Si at the Σ5 (310)[001] symmetric tilt grain boundary in bcc Ta, substituting for Ta 3.6 Å from the boundary plane, one solute atom per 1.04 nm²
functional: r2SCAN
remark: this method missed its lab check
segregation energy from a substitutional site in bulk Ta (negative if bound): -0.88 eV